Computed values

## amorphous In-Zn oxide (In:Zn = 1:2), O atom (neighbours Zn at 1.97 Å (which has 4 O), Zn at 2.07 Å (5 O), In at 2.08 Å (5 O), In at 2.29 Å (5 O); 2.93 Å from the defect) at an O vacancy (charge 0; the missing O was bonded to 1 In and 3 Zn; nearest metals Zn at 1.7 Å, Zn at 1.8 Å, In at 2.2 Å, Zn at 2.7 Å and In at 3.0 Å)
r²SCAN ΔSCF results
remark: not checked against measurements; a learned potential made the glass; it may ionize in a larger cell; includes a lasting rearrangement of the glass
O 1s core-level binding energy shift relative to the O average in the defect-free film: -0.12 eV